{"compound": "the gas-phase dissociative ionization e⁻ + AlH2(NHtBu) → AlH2 + NHtBu⁺ (rearranged) + 2 e⁻", "method": "CCSD(T)//ωB97X-D3(BJ)", "remark": "not checked against measurements", "thermochemical reaction threshold ΔE(0 K) [eV]": 9.45}
{"compound": "initially bare amorphous InGaZnO4, after adsorbing 6.0 HF per nm²", "system": "removal of one surface atom as H2O(g), 1.16 nm² cell", "method": "rev-vdW-DF2//r²SCAN+rVV10", "remark": "not checked against measurements; a rebuilt layer, which a real surface needn't reach; an upper bound; one patch of a glass that a learned potential made", "minimum removal energy over the sites sampled, any ligands coming from the surface [eV]": 1.30}
{"compound": "wurtzite-type GaN with scandium on 16.7% of the cation sites, filling adjoining basal planes sequentially", "system": "stress-free, Ga40Sc8N48 cell, single domain", "method": "r²SCAN+rVV10", "remark": "not checked against measurements", "e33 piezoelectric coefficient [C/m²]": 0.86, "e31 piezoelectric coefficient [C/m²]": -0.39, "e15 piezoelectric coefficient [C/m²]": -0.35, "e31,f piezoelectric coefficient of a substrate-clamped film [C/m²]": -0.67}
{"compound": "Ta (tantalum metal)", "space_group": "Im-3m, #229", "system": "under a constant hydrostatic pressure of 4 GPa, in tension along [111], other stresses relaxed, stress and strain counted from the hydrostatic state", "method": "DFT (r2SCAN)", "remark": "the structure may change to another form before the highest stress", "spacing of the Ta-Ta neighbours stretched most by the load at 9.4% strain in tension [angstrom]": 3.109, "spacing of the Ta-Ta neighbours stretched most by the load at 10% strain in tension [angstrom]": 3.126, "spacing of the Ta-Ta neighbours stretched most by the load at 12.5% strain in tension [angstrom]": 3.197, "spacing of the Ta-Ta neighbours stretched most by the load at 15% strain in tension [angstrom]": 3.269, "spacing of the Ta-Ta neighbours stretched most by the load at 17.5% strain in tension [angstrom]": 3.340, "spacing of the Ta-Ta neighbours stretched most by the load at 20% strain in tension [angstrom]": 3.411}
{"compound": "Sr3Zr2O7 member of the Ruddlesden-Popper homologous series", "system": "stress-free", "method": "DFT (LDA)", "remark": "not checked against measurements", "energy relative to 2 perovskite SrZrO3 + 1 rock-salt SrO [meV per formula unit]": 122.7}
{"compound": "AlN", "space_group": "P63mc", "system": "cleavage through a sheet of interstitial Li in the (10-10) plane, wurtzite structure, 1.62 Li per nm² or 1 per 4 primitive cells of the plane, neutral cell, cut between atomic planes 1.79 Å apart, with Al and N outermost on both sides, with Li on the relaxed surface after cleaving", "method": "DFT (r2SCAN)", "remark": "may depend on the slab's thickness; may be a surface state", "vacuum-referenced binding energy of the highest occupied state of the Li-bearing face [eV]": 3.30}
{"compound": "Hf0.5Zr0.5O2 in the monoclinic P21/c phase with cation-site fractions of 12.5% Gd and 6.25% Ce and a compensating O-site vacancy fraction of 3.12%", "system": "stress-free, one quasi-random Hf13Zr13Gd4Ce2O62 cell", "method": "r²SCAN+rVV10", "CN_eff(Gd)": 6.7, "mean Gd bond length [angstrom]": 2.307, "CN_eff(Hf)": 6.4, "mean Hf bond length [angstrom]": 2.119, "CN_eff(Zr)": 6.5, "mean Zr bond length [angstrom]": 2.138}
{"compound": "bare ruthenium(0001)", "system": "reaction Hf(NO3)4 → HfN4O12* (with its ring open) at a full inhibitor layer of (dimethylamino)trimethylsilane (bound by SiMe3(NMe2) → SiC5H14N* + ½ H2; 1.9 per nm²), less one molecule per cell,, 1.57 nm² cell, gas at 10 Pa", "method": "transition-state theory on r²SCAN+rVV10", "remark": "not checked against measurements; an upper limit; other bonds change too; with estimated vibrations", "log10 of the net rate per site in s⁻¹ at 150 °C, ignoring competing reactions": 4.1, "log10 of the net rate per site in s⁻¹ at 250 °C, ignoring competing reactions": 4.0, "log10 of the net rate per site in s⁻¹ at 350 °C, ignoring competing reactions": 4.0}
{"compound": "decomposition of adsorbed Al(CH3CH(CH2)CH3)3Br to adsorbed Al(CH3CH(CH2)CH3)2Br and adsorbed CH3CH(CH2)CH3 on Al3Sc(111) terminated by both Al and Sc", "method": "rev-vdW-DF2", "Al-C bond length in the transition state (breaking bond) [angstrom]": 2.29, "ν_imag of the transition state (magnitude, slab frozen) [cm-1]": 342, "q_Bader(ads) at the TS [e]": -0.85, "ZPE correction to the forward barrier [eV]": 0.01}
{"compound": "Si0.5Ge0.5(100)-(2×1), with one H on each dimer atom", "system": "etch step Cl2(g) → Cl (on a further Ge) + Cl (on a further Si), with the surface's Ge-Si parted (the first reaction of Cl2 near the Ge-Si dimer bond of (*Si)2(*SiH)GeH), at a site where one Ge atom starts bonded to H at 1.54, Si at 2.40, Si at 2.41, Si at 2.44 Å, 1.22 nm² cell", "method": "HSE06-D3(BJ)//r²SCAN+rVV10", "remark": "r2SCAN+rVV10 missed its lab check on barriers; another bond may react more easily; one random arrangement of the alloy", "intrinsic activation energy (relative to the adsorbed reactant) [eV]": 0.51, "energy of the TS referenced to the separated reactants [eV]": 0.25, "activation energy of the reverse reaction [eV]": 3.49, "overall activation energy, taken as the largest climb from any state to a later one [eV]": 0.51}
{"compound": "bare Mo(110)", "system": "reaction Ta(NMe2)5 → TaC8H23N4* + C2H6N* + H* (in which further bonds part too; Ta(NMe2)5 = pentakis(dimethylamido)tantalum), 1.12 nm² cell, gas at 10 Pa", "method": "transition-state theory on optB88-vdW//r²SCAN+rVV10", "remark": "r2SCAN+rVV10 missed its lab check on sticking probabilities; a lower path may exist; other bonds change too; the adsorbed molecule has a nearly broken bond", "k_B T² d ln k/dT for the reaction from the adsorbed state at 250 °C [eV]": 0.20, "log10 of the first-order rate constant for reaction of the adsorbed species, in s⁻¹, at 250 °C": 11.4}
{"compound": "methyl-functionalized amorphous SiO2 (model of SiOCH) with 2.8 Si-CH3/nm² and 1.4 OH/nm²", "system": "reaction C-H* + RuO4 → C-(RuO4·H)* at a full inhibitor layer of pivalic acid (bound by tBuCOOH + OH* → C5H9O2* + H2O; 0.7 per nm²), 1.45 nm² cell", "method": "r²SCAN+rVV10", "remark": "one patch of a glass that a learned potential made; the slab may have a lower form", "reacting H···O separation at the transition state [angstrom]": 1.12, "reacting O···C separation at the transition state [angstrom]": 2.19, "reacting C···H separation at the transition state [angstrom]": 1.50}
{"compound": "gaseous WHCl5", "system": "name: pentachlorohydridotungsten", "method": "binary-encounter-Bethe (BEB) theory on Hartree-Fock orbitals with an ωB97M-V threshold", "remark": "not checked against measurements; Hartree-Fock's electronic state may differ from DFT's", "electron-impact total ionization cross section (TICS) at 100 eV [Å²]": 18.4, "electron-impact total ionization cross section (TICS) at 200 eV [Å²]": 14.5, "electron-impact total ionization cross section (TICS) at 500 eV [Å²]": 8.40, "electron-impact total ionization cross section (TICS) at 1000 eV [Å²]": 5.06}
{"compound": "hydroxylated wurtzite ZnO(0001) with a bridging OH density of 5.6 × 10¹⁴ cm⁻²", "system": "surface O atom (bonded to H and 2 Zn; accepting an H bond from O, donating an H bond to O; 0.2 Å above the adsorbate-free surface's top heavy atom; one of 2 alike) beside intact adsorbed EtOH, coverage 0.92 per nm²", "method": "r²SCAN on r²SCAN+rVV10 geometries", "remark": "the slab has an unscreened polarization field; at best metastable, as a reacted form is lower; a bond of the surface opens", "initial-state Bader charge of O (no core hole) [e]": -1.33, "O Bader charge (core-hole state, incl. hole charge) [e]": -0.83, "highest minus lowest initial-state O 1s core-level shift (CLS) among like atoms [eV]": 0.06}
{"compound": "the reaction CH3CH2CH2CH3* → CH3CH2CH2CH2* + H* on Si-terminated CoSi2(111)", "method": "harmonic transition-state theory on RPBE//rev-vdW-DF2", "log10 k_b (s⁻¹ per site, unit coverages) at 300 °C": 0.6, "base-10 logarithm of the reactive sticking coefficient at 300 °C": -17.9}
{"compound": "the gas-phase dissociative ionization e⁻ + WO2H(OiPr) → WO2(OiPr)⁺ + H + 2 e⁻", "method": "PBE0-D3(BJ)//ωB97X-D3(BJ)", "remark": "not checked against measurements", "thermochemical reaction threshold ΔE(0 K) [eV]": 11.86}
{"compound": "gaseous [GaI3]2", "system": "name: gallium triiodide dimer", "method": "ωB97M-V//ωB97X-D3(BJ)", "energy of the optimised, rearranged cation relative to the vertically ionised molecule [eV]": -0.89, "E(anion, rearranged minimum) − E(anion, neutral geometry) [eV]": -1.02}
{"compound": "sapphire (aluminum oxide)", "system": "complex formed by C replacing O and interstitial Cu (C_O–Cu_i), charge -1, C1 symmetry, local vibrational mode: the 2nd highest of 2", "method": "DFT (r2SCAN)", "remark": "its lab check passed, but had no case like this", "harmonic frequency [cm-1]": 942, "harmonic vibrational wavenumber after ¹²C → ¹³C isotopic substitution of the defect's C [cm-1]": 914}
{"compound": "GaAs (F-43m) with Zn on 3.7% of the Ga sites (8.1×10²⁰ cm⁻³)", "system": "periodic array of neutral dopants, at the undoped r2SCAN lattice, no spin-orbit coupling", "method": "DFT (r2SCAN)", "remark": "the same calculation in HSE06 missed its lab check", "theoretical doping-induced band gap change between the host-like band edges [eV]": -0.031}
{"compound": "amorphous indium gallium oxide with an atomic In:Ga ratio of 1:1", "system": "In atom (bonded to 6 O at 2.08 to 2.42 Å), defect-free, quenched sample 4", "method": "r²SCAN with semicore states", "remark": "such values missed their lab check, which had only other elements; a learned potential made the glass", "quadrupole coupling constant C_Q of ¹¹⁵In [MHz]": -286}
{"compound": "a-Si3N4 slab terminated by NH2 (4.3 nm⁻²) and NH (4.3 nm⁻²)", "system": "reaction Ru(tmm)(CO)3 → Ru(tmm)(CO)2* + CO (Ru(tmm)(CO)3 = tricarbonyl(trimethylenemethane)ruthenium) at a full inhibitor layer of CF3COOH (bound by CF3COOH + NH2* → C2O2F3* + NH3; 3.4 per nm²), 1.16 nm² cell, gas at 10 Pa", "method": "transition-state theory on ωB97M-V//r²SCAN+rVV10", "remark": "not checked against measurements; its edge-sharing tetrahedra may be unusually reactive; one patch of a glass that a learned potential made; the slab has a lower form; with estimated vibrations", "log10 of the net rate per site in s⁻¹ at 150 °C, ignoring competing reactions": -17.3, "log10 of the net rate per site in s⁻¹ at 250 °C, ignoring competing reactions": -14.0, "log10 of the net rate per site in s⁻¹ at 350 °C, ignoring competing reactions": -11.8}
{"compound": "amorphous multicomponent oxide with In, Ga and Zn cations in a mole ratio of 4:2:3", "system": "O atom (bonded to 2 In and 1 Ga; 2.32 Å from the defect) at interstitial H (charge -1; as H on metal; nearest metals In at 1.8 Å, In at 2.0 Å, Ga at 2.1 Å, In at 2.6 Å and In at 3.5 Å)", "method": "LAK on r²SCAN geometries", "remark": "such values missed their lab check; a learned potential made the glass; usually not the lowest form at this charge", "¹⁷O NMR quadrupolar coupling parameter C_Q [MHz]": 3.88}
{"compound": "gas-phase dissociation SeH(NEtMe)⁺ → Se(NEtMe)⁺ + H", "method": "ωB97M-V//ωB97X-D3(BJ)", "remark": "not checked against measurements; the ion is at best metastable", "E_diss at 0 K [eV]": 2.74}
{"compound": "an isolated pair of neutral Li and Xe atoms", "system": "lowest electronic state found, relative to the separate atoms", "method": "scalar-relativistic PBE0", "remark": "not checked against measurements", "potential energy of interaction with the atoms 0.8 Å apart [eV]": 97.61, "potential energy of interaction with the atoms 0.9 Å apart [eV]": 66.22, "potential energy of interaction with the atoms 1 Å apart [eV]": 46.62, "potential energy of interaction with the atoms 1.1 Å apart [eV]": 33.57, "potential energy of interaction with the atoms 1.2 Å apart [eV]": 24.36, "potential energy of interaction with the atoms 1.3 Å apart [eV]": 17.65}
{"compound": "gas-phase formation of Al(CH3)F2 and Al(CH3)2F from AlF3 and Al(CH3)3 via ligand exchange", "method": "collision theory for hard spheres 5 Å across", "remark": "not checked against measurements; no saddle was found, and the real rate may be far lower; the pair may be trapped as a complex", "log10 rate constant (upper bound, cm3 molecule-1 s-1, 100 °C, high-P limit)": -9.5, "log10 rate constant (upper bound, cm3 molecule-1 s-1, 200 °C, high-P limit)": -9.4, "log10 rate constant (upper bound, cm3 molecule-1 s-1, 300 °C, high-P limit)": -9.4, "log10 rate constant (upper bound, cm3 molecule-1 s-1, 400 °C, high-P limit)": -9.3}
{"compound": "gaseous AsH(OiPr)", "system": "name: hydrido(isopropoxo)arsenic", "method": "ωB97M-V//ωB97X-D3(BJ)", "remark": "not checked against measurements", "electron affinity E(optimized neutral) − E(optimized anion) [eV]": 1.04}
{"compound": "diamond cubic silicon", "system": "Pt on a lattice site (Pt_Si), net spin 0 μB at charge +2 and 1 μB at charge +1", "method": "HISS + one-dimensional multiphonon theory with HSE06 coupling", "remark": "such values missed their lab check badly, and real capture can be far faster", "σ_p(T = 300 K) for direct multiphonon capture of a hole at a defect of charge +1 [cm²]": 5.5e-16}
{"compound": "amorphous Ga-Zn oxide (Ga:Zn = 1:1)", "system": "Zn atom (neighbours O at 1.95, 2.00 and 2.21 Å; H at 1.58 Å; nearest metal Ga at 3.11 Å; 1.58 Å from the defect) at interstitial H (charge -1; as H on metal; nearest metals Zn at 1.6 Å, Ga at 2.2 Å, Ga at 2.4 Å, Ga at 2.9 Å and Ga at 3.0 Å)", "method": "r²SCAN ΔSCF", "remark": "not checked against measurements; a learned potential made the glass; usually not the lowest form at this charge; without the cell's charged background, about 0.2 eV higher per unit of positive charge", "Zn 2p core-level shift (CLS) from the mean Zn binding energy in the pristine film [eV]": 0.14}
{"compound": "interstitial N2 molecule in 2:2:1 amorphous In-Ga-Zn oxide (ratio In:Ga:Zn)", "system": "at a site beside a void where it rests at charge 0 as an N2 molecule, with N bonded to In at 2.61 Å, and N bonded to no metal, Fermi level at the conduction band minimum, against N2 gas", "method": "DFT (r2SCAN)", "remark": "a learned potential made the glass; not checked against measurements; without dispersion; one site in one model", "formation energy at charge 0 [eV]": 1.45}
{"compound": "gas-phase oxidative addition WCp2 + SiH4 → WH(SiH3)Cp2", "method": "r²SCAN-D4//ωB97X-D3(BJ)", "remark": "the same calculation in ωB97M-V missed its lab check on activation energies; spin-contaminated; strong spin-orbit coupling is left out", "enthalpic barrier at 298 K from infinitely separated reactants along the singlet reaction path [kJ/mol]": 26.8}
{"compound": "bare Pt(111) slab", "system": "one impact of a neutral 14.3 eV Xe atom, incident at 45° from the normal, on a line that passes 1.17 Å from Pt at the top and 1.94 Å from Pt at the top, slab at 0 K, depths below the host's highest atom, negative above it", "method": "r²SCAN molecular dynamics", "remark": "one trajectory, not a mean", "change in potential energy ΔU at t = 1.3 fs [eV]": -0.07, "change in potential energy ΔU at t = 16.5 fs [eV]": -0.11, "change in potential energy ΔU at t = 30.6 fs [eV]": -0.10, "change in potential energy ΔU at t = 44.8 fs [eV]": 0.07, "change in potential energy ΔU at t = 59.1 fs [eV]": 0.63, "change in potential energy ΔU at t = 74 fs [eV]": 2.98}
{"compound": "3C-SiC", "space_group": "F-43m", "system": "interstitial C, 3C polytype, charge 0, spin 1, about D2d symmetry, nucleus: Si with 4 C at 1.78 to 1.89 Å, 1.78 Å from the atom with the most spin, mean of 4 alike", "method": "PBEsol on HSE06 geometries", "remark": "not a gapped ground state in this method; the isotropic part lacks core polarization", "isotropic part of the ²⁹Si hyperfine tensor [MHz]": -42.8, "A_dip(²⁹Si) (A∥ = A_iso + 2A_dip) [MHz]": -3.80}